First-principles data

1. w-boron nitride (P6<sub>3</sub>mc, No. 186), (11-20) slab, 12.7 Å thick film: TPSS IP 6.66 eV
2. ordered W<sub>0.25</sub>Mo<sub>0.75</sub>Se<sub>2</sub> (Pmm2, No. 25): DFT-PBE (remark: doubtful: it includes the strain energy of another functional's geometry) formation energy per atom -0.62 eV atom⁻¹
3. W3Ag (Pm-3m), neutral Ag vacancy, 32-atom cell: DFT-PBEsol density of states within about 0.4 eV of the Fermi energy 0.614 states/eV per atom
4. TaMoSe4 (P-6m2), neutral Mo vacancy, under -0.75% of biaxial strain in the (0001) plane, 24-atom cell: PBE+D3(BJ) density of states within about 0.4 eV of the Fermi energy 0.701 states/eV per atom